compound; symmetry; system; theory; remark; largest displacement magnitude among host-lattice atoms [angstrom]
Nb5S2; P-1; neutral native sulfur interstitial, 28-atom host supercell; r2SCAN; -; 0.549
cadmium oxide; P6_3mc; neutral hydrogen interstitial defect, 32-atom host supercell; r2SCAN; -; 0.718
CuRu4Ti5; P4/m; neutral nitrogen interstitial defect, 30-atom host supercell; r2SCAN; -; 0.430
IrMoTiZr; F-43m; neutral hydrogen interstitial defect, 32-atom host supercell; r2SCAN; -; 0.119
VNaCs2I6; P-3m1; neutral argon interstitial defect, 30-atom host supercell; r2SCAN; -; 0.337
FeNa4O3; Cc; neutral hydrogen interstitial defect, 48-atom host supercell; PBEsol; -; 0.623
neptunium disilicide; C2/c; neutral native silicon interstitial, 24-atom host supercell; PBEsol; -; 0.460
AlTi4SiC2; P-6m2; neutral native carbon interstitial, 32-atom host supercell; r2SCAN; -; 0.156
Ga2SiTe; I-42d; neutral Te-on-Ga antisite, 64-atom cell; r2SCAN; -; 0.486
SnHgCu2S2Te2; C2; neutral native copper interstitial, 32-atom host supercell; r2SCAN; -; 0.470
Zn5S2SeTe2; I-4m2; neutral native selenium interstitial, 30-atom host supercell; HSE06; -; 1.096
In2YRbCl6; R3; neutral hydrogen interstitial defect, 30-atom host supercell; PBEsol; -; 1.238
Ga4AlAs3Sb2; Cm; neutral Al interstitial, 30-atom cell; r2SCAN; -; 0.138
FeBaS2O8; P-3; neutral native iron interstitial, 36-atom host supercell; r2SCAN; -; 1.247
ScTl2BiS4; P2/m; neutral H interstitial, 32-atom cell; r2SCAN; -; 0.318
MoSnTe4; P-6m2; neutral native tin interstitial, 24-atom host supercell; r2SCAN+rVV10; -; 0.679
MnLiSb; P4/nmm; neutral native antimony interstitial, 24-atom host supercell; r2SCAN; -; 2.606
Hg6SSe5; Cm; neutral native selenium interstitial, 24-atom host supercell; PBEsol; -; 1.258
PtPdSb2; P-3m1; neutral hydrogen interstitial defect, 36-atom host supercell; r2SCAN; -; 0.176
NiCoMo2; I4/mmm; neutral boron interstitial defect, 32-atom host supercell; r2SCAN; -; 0.216
Pt3CuAl6; P3m1; neutral Pt interstitial, 40-atom cell; r2SCAN; -; 2.926
Sc4CSb2; I4/mmm; neutral hydrogen interstitial defect, 35-atom host supercell; r2SCAN; -; 0.245
WSc2Ba3O9; P-3m1; neutral native scandium interstitial, 30-atom host supercell; r2SCAN; doubtful: the result may have an error that comes from the set-up or the analysis; 2.109
AlZn7Sr2; P-4m2; neutral native aluminum interstitial, 30-atom host supercell; r2SCAN; -; 2.936